First-principles data

1. a-InGaZnO4 cooled at a rate of 3 × 10¹² K/s, O atom (neighbours Zn at 2.03 Å (which has 4 O), In at 2.14 Å (5 O), In at 2.16 Å (5 O), In at 2.20 Å (6 O)), melt-quench model no. 2, without defects, 1 eV smearing, energy calibration from the experimental ZnO peak position: LAK with a full core hole on r2SCAN geometries (remark: not checked against measurements; a learned potential made the glass) peak cross-section of the O K-edge absorption (1st of 3 peaks) 1.02 Mb, peak cross-section of the O K-edge absorption (2nd of 3 peaks) 0.74 Mb, peak cross-section of the O K-edge absorption (3rd of 3 peaks) 0.36 Mb